Computed values

Mg at the coincidence interface of Ir(111) with bcc Ta(110), interfacial solute density of one atom per 0.77 nm², 6:5 surface cells in coincidence at 19.5°, tantalum layer strained by 0.8% and -1.3%; r²SCAN (remark: not checked against measurements; an idealized interface, with no sites tried inside the Ta; the conductor would break within itself first); free-surface segregation energy from a substitutional site in bulk Ir (negative if bound) (solute on the Ir fracture surface): -0.80 eV
Sn impurity at the Σ7 (321)[-111] symmetric tilt grain boundary of face-centered cubic Ir, solute concentration at the boundary of 1 atom/0.83 nm²; r²SCAN (remark: not checked against measurements); free-surface segregation energy from a substitutional site in bulk Ir (negative if bound) (solute at its most stable site on either fracture surface): -3.24 eV